DFT results

pristine (001) facet of m-HfO2, Cl atom (bonded to Ta, and to Hf of the surface; Cl-Ta 2.41 Å, Cl-surface Hf 2.79 Å) of intact adsorbed TaCl5, coverage 0.95 per nm²; HSE06 ΔSCF on r2SCAN+rVV10 geometries (remark: not checked against measurements; the surface is metastable, as it has a lower form; at best metastable, as a reacted form is lower); ΔBE Cl 2p3/2 vs. gaseous TaCl5 reference averaged over 5 Cl atoms bonded to Ta: -0.71 eV
adsorbate-free Rh (111) facet, Cl atom (bonded to Nb) of intact adsorbed NbCl5, coverage 1.01 per nm²; RPBE ΔSCF on r2SCAN+rVV10 geometries (remark: not checked against measurements; at best metastable, as a reacted form is lower; a charge-transfer final state, so the main line may lie higher); ΔEB(Cl 2p3/2) + Φ(adsorbate-free surface), relative to the average over 5 Cl bonded to Nb in gaseous NbCl5: -3.20 eV